Ti2ReIr in Fm-3m; r2SCAN; V/N: 14.8 Å3/atom
SrNiSi in Pnma; r2SCAN+rVV10; V/N: 21.7 Å3/atom
LuSc5Rh4 in P4/mmm; r2SCAN; V/N: 18.7 Å3/atom
LiCaAuSn in F-43m; r2SCAN; V/N: 20.4 Å3/atom
YInAl2 in P4/mmm; r2SCAN; V/N: 20.9 Å3/atom
VCO4 in C2/m; r2SCAN+D4; V/N: 13.2 Å3/atom
SrCa3N4 in Cm; r2SCAN; V/N: 18.7 Å3/atom
NaBaRhH4 in P4/nmm; r2SCAN; V/N: 15.5 Å3/atom
LiBaP in P4/nmm; r2SCAN; V/N: 24.7 Å3/atom
PdTl2Po2 in Pbam; r2SCAN+rVV10; V/N: 30.3 Å3/atom
BaHg2Tl6 in P-31m, no spin; r2SCAN+rVV10; V/N: 29.3 Å3/atom
pseudowollastonite-type BaGeO3 in C2/c; r2SCAN+rVV10; V/N: 18.0 Å3/atom